ωB97X-D3(BJ) predicts that gaseous NbPhCl4⁺ (doublet, cation of: tetrachloro(phenyl)niobium) has a largest Cl-Nb-Cl angle of 148 degrees.